PET-OMat-S (machine-learned potential) run on ordered Ga0.8Al0.2Sb in Imm2, orthorhombic finished: lowest optical phonon at the zone centre (negative if imaginary) = 48.15 cm⁻¹, mean lattice thermal conductivity at 300 K = 22.58 W/(m K), mean lattice thermal conductivity at 300 K with a single isotope of each element = 22.96 W/(m K)